When an O atom (bonded to 2 In and 2 Ga; 3.93 Å from the defect) at interstitial H (charge -1; as a hydroxyl; nearest metals In at 2.5 Å, In at 2.7 Å, In at 2.7 Å, In at 2.7 Å and In at 2.8 Å) in a-InGaO (In:Ga = 3:1) is calculated with r²SCAN (remark: not checked against measurements; a learned potential made the glass; it may ionize in a larger cell; metals trap two of the electrons, and in HSE06 such forms are almost never as stable as charge +1; without the cell's charged background, about 0.2 eV higher per unit of positive charge; with the core hole its sign may differ), the initial-state O 1s core-level binding energy shift relative to the O average in the defect-free film is 0.43 eV and the ΔE_B(O 1s, initial state) with respect to the same site in the defect-free cell is -0.31 eV. We ran dielectric-dependent range-separated hybrid r²SCAN on free-standing 2H-MoSe2 monolayer with Fe at the Mo site (remark: the defect holds the carrier little better than the perfect sheet does; a charge is only barely stable; such values missed their lab check) and found that its double acceptor level (−/2−) above E_v is 2.38 eV, its double acceptor level (−/2−) below E_c is 0.05 eV and its ε(-1/-2) − E_vac is -3.60 eV. When one N2 molecule in densified amorphous SiO2 network (at one cell's limiting aperture, a ring window of 8 Si and 8 O atoms, centered 1.66 Å from the closest atom of the undeformed glass, nearest contact N–O 2.49 Å) is calculated with r²SCAN on r²SCAN+rVV10 geometries (remark: not checked against measurements; the glass is a bond-switching model), the permeation barrier (highest point on the lowest-barrier path through the glass, relative to the free gas) is 2.03 eV and the E_TS − E_min for diffusion (TS: highest point of the easiest path through the glass, min: lowest-energy site) is 1.92 eV. When the second transition state in the aqueous cleavage of the B-O bond of B(OH)2-OSi(OH)3 (a cluster model of borosilicate glass) by HF with H3PO4 (3 further explicit waters, etchant at 1 mol/L, its parts already together, associative path; at this point: H transfer) is calculated with ωB97M-V/SMD//B3LYP-D4, the bond order (Wiberg) of the B–O linkage to the departing fragment is 0.59, the IAO atomic charge at the B centre is 0.96 e and the IAO partial charge of the leaving oxygen atom is -0.82 e. When P42/nmc tetragonal Hf0.5Zr0.5O2, Mg on 3.12% of cation sites, compensating O vacancies on 1.56% of O sites (zero pressure, one Zr16Hf15MgO63 SQS) is calculated with PBEsol (remark: not checked against measurements; the cell is held, and may deform if free), the mean electronic dielectric constant is 5.31. We ran ωB97M-V/SMD//B3LYP-D4 with no outer waters on the aqueous conversion of [Ni(NO3)3(H2O)3]⁻ (octahedral, triplet, ligand bound by 3 O) to [Ni(NO3)3(H2O)2]⁻ (octahedral, triplet, ligand bound by 4 O) (balanced by liquid water; ligand, in any protonation state: nitrate) (remark: not checked against measurements) and found that its change in standard Gibbs free energy at 25 °C is 3.2 kJ mol⁻¹. We ran r²SCAN on the oxygen-oxygen pair (O(i)–O(i)) in monoclinic HfO2 (in the q = +2 charge state) and found that its Bader atomic charge at a single O site (distance to defect centre: 2.7 Å) is -0.69 e, its mean Bader charge on the 2 O atoms in the lower-valued of 2 groups at 2.9 Å from the defect centre is -1.33 e, its q_Bader(O) for one atom 2.9 Å from the defect center (higher of 2 distinct values at this distance) is -0.71 e, its Bader atomic charge at a single O site (distance to defect centre: 3.0 Å) is -1.27 e, its Bader atomic charge at a single Hf site (distance to defect centre: 3.6 Å) is 2.67 e and its Bader atomic charge at a single O site (distance to defect centre: 3.8 Å) is -1.34 e. When the reaction H(g) → H(surface) on H-covered InP(110) at a coverage of 8.2 H atoms/nm², starting from the clean surface (1.47 nm² supercell) is calculated with rev-vdW-DF2//r²SCAN+rVV10 (remark: r2SCAN+rVV10 missed its lab check on metals), the avg. reaction energy, zero to current coverage is -2.60 eV. When the gas-phase reaction Mn(EtCp)2 + H2O → Mn(EtCp)(OH) + EtCpH is calculated with PBE0-D3(BJ) (remark: not checked against measurements; the functionals disagree widely; a ground state's spin is unsure), the reaction enthalpy at 298 K is 11.6 kJ mol⁻¹ and the reaction entropy at 298 K and 1 bar is 102 J/(mol K). When Al(C2H5)3 surface species on a RuAl(100) slab with aluminum termination is calculated with detailed balance with unit sticking on r²SCAN+rVV10//rev-vdW-DF2 (remark: the same calculation in rev-vdW-DF2 missed its lab check on binding energies), the log10(k_d/s⁻¹) for desorption at 200 °C is -0.1, the log10(k_d/s⁻¹) for desorption at 300 °C is 3.2 and the log10(k_d/s⁻¹) for desorption at 400 °C is 5.6. We ran RPBE//rev-vdW-DF2 on the reaction Rh(acac)(cod)* → Rh(cyclo[CH2CH2CHCHCH2CHCHCH])(acac)* + H* on Rh(111) precovered with 5.1 H per nm² (1.57 nm² cell, acac: acetylacetonate, cod: 1,5-cyclooctadiene) (remark: the reactant is unbound in this method, so this means little) and found that its reaction barrier measured from the adsorbed reactant is 1.19 eV. We ran CCSD(T)//ωB97X-D3(BJ) on the gas-phase dissociative electron attachment e⁻ + c-Si6H12 → H11Si6⁻ (SMILES [SiH]1[SiH2][SiH2][SiH2][SiH2][SiH2]1) + H (parent molecule: cyclohexasilane) (remark: not checked against measurements) and found that its 0 K thermochemical limit for the reaction is 1.18 eV. When an O atom (bonded to 1 In, 1 Ga and 1 Zn; 3.31 Å from the defect) at an O vacancy (charge 0; the missing O was bonded to 2 In, 1 Ga and 1 Zn; nearest metals Zn at 1.5 Å, In at 1.9 Å, Ga at 2.1 Å, In at 3.0 Å and Ga at 3.6 Å) in a-InGaZnO4 model prepared by cooling at 3 K/ps is calculated with HSE06 on r²SCAN geometries (remark: such values missed their lab check; a learned potential made the glass; includes a lasting rearrangement of the glass), the nuclear quadrupole coupling constant C_Q of ¹⁷O is 4.69 MHz. We ran RPBE//rev-vdW-DF2 on CC(O)O adsorbed on Ir(211) (remark: the same calculation in rev-vdW-DF2 missed its lab check) and found that its E_form (ref. CH4(g), H2O(g), H2(g)) is 3.83 eV. When the CH2F + Cl⁺ + 2e⁻ channel in the electron ionization of gas-phase CH2FCl is calculated with r²SCAN-D4//ωB97X-D3(BJ), the 0 K thermochemical limit for the reaction is 16.50 eV. When the aqueous-phase complexation of [SbCl4(H2O)]⁻ with Cl⁻ yielding [SbCl5]²⁻ and H2O is calculated with ωB97M-V/SMD//B3LYP-D4 with 12 explicit outer waters (remark: this method missed its lab check; the method's mean absolute error on like measurements is 1.8 log units), the lg K for complex formation at 25 °C is -2.5 and the standard free energy of reaction (ΔG°_r, 25 °C) is 14.6 kJ mol⁻¹. We ran r²SCAN+rVV10 with spin–orbit coupling on an adsorbed O adatom on a free-standing single puckered layer of GeS (remark: the same atoms are lower as another defect; an unsure charge correction; such values missed their lab check) and found that its transition level (2+/0) above E_v is -0.61 eV, its transition level (2+/0) below E_c is 2.57 eV, its ε(+2/0) − E_vac is -5.95 eV, its transition level (0/2−) above E_v is 1.82 eV, its transition level (0/2−) below E_c is 0.13 eV and its ε(0/-2) − E_vac is -3.51 eV. We ran rev-vdW-DF2//r²SCAN+rVV10 on NF3 adsorbed on the clean m-ZrO2(-111) surface (not dissociated, surface concentration 0.75E14 cm-2) (remark: not checked against measurements; at best metastable, as a reacted form is lower in r2SCAN+rVV10) and found that its adsorption energy (negative if bound) is -0.33 eV. We ran detailed balance with unit sticking on r²SCAN+rVV10//rev-vdW-DF2 on cyclo[CH(SiH3)CHCHCHCH] adsorbed on Sc/Si-terminated ScSi(010) (axes c < a < b) (remark: the same calculation in rev-vdW-DF2 missed its lab check on binding energies; the program warned about an electronic state) and found that its log10(k_d/s⁻¹) for desorption at 200 °C is -6.3, its log10(k_d/s⁻¹) for desorption at 300 °C is -2.1 and its log10(k_d/s⁻¹) for desorption at 400 °C is 0.9. We ran RPBE//rev-vdW-DF2 on Al(CH3)3* dissociation to Al(CH3)2* and CH3* on Al–Sc-terminated Al3Sc(111) with an adlayer of 16.4 Al atoms nm⁻² (supercell area of 1.16 nm²) (remark: the surface itself rearranges; the layer rearranges into a lower form than its reference; an adsorbed state may be short-lived; only an estimate, as no saddle converged; the top lies below the separated reactants or products) and found that its activation energy of the reverse reaction from the separately adsorbed products is 0.16 eV. We ran PBE0-D3(BJ)//ωB97X-D3(BJ) on the gas-phase dissociative electron attachment e⁻ + Ag(O2CH) → Ag + O2CH⁻ (remark: not checked against measurements) and found that its 0 K thermochemical limit for the reaction is -0.46 eV. When NH3 adsorbed on Ru(0001) precovered with 5.9 NH per nm² (1.02 nm² cell) is calculated with RPBE//rev-vdW-DF2 (remark: the same calculation in rev-vdW-DF2 missed its lab check on clean surfaces), the adsorption energy E_ads (negative = bound) is -0.27 eV and the adsorption energy difference from the bare surface (positive if weaker) is 0.38 eV. When SiH3(NiPr2) on clean Ge(100)-p(2×2) with buckled dimers (not dissociated, surface concentration 0.78E14 cm-2) is calculated with RPBE-D3//r²SCAN+rVV10 (remark: the same calculation in r2SCAN+rVV10 missed its lab check), the adsorption energy (negative if bound) is -0.69 eV. When the polar Pca2₁ phase of ZrO2 with 3.12 cat.% La and 3.12 cat.% Ta (cell and ions relaxed to zero stress, single Zr30LaTaO64 SQS cell, single-domain state, 1 along the long axis, 3 along P measured from the fluorite phase) is calculated with r²SCAN+rVV10, the clamped-ion term e33^(0) is 0.66 C/m2, the internal-strain contribution to the piezoelectric constant e33 is -2.48 C/m2 and the clamped-ion elastic modulus C33 is 419 GPa.